Computed values

vdW-DF-C09 run on Pt₂Se₃ [R3̄m] (remark: doubtful: it includes the strain energy of another functional's geometry) finished: formation enthalpy = -0.26 eV atom⁻¹
DFT-r2SCAN run on Hg2MgSTe2 [I-4m2] finished: volume per atom = 31.7 Å³ per atom
PET-MAD-S 1.6+D3(BJ) (machine-learned potential) run on ordered Mg₀.₂Zn₀.₈Se₀.₈Te₀.₂ [Imm2], (001) biaxial strain, ε = -1.2% finished: volume per atom = 23.9 Å³ per atom
DFT-PBEsol run on SrCd₄O₅ [C2/m] finished: density ρ = 7.475 g/cm^3, mean nearest-neighbour distance = 2.327 Å, a-axis lattice constant = 11.16 Å, lattice constant b = 3.407 Å, unit-cell parameter c = 8.258 Å, β angle of the conventional unit cell = 119.1 deg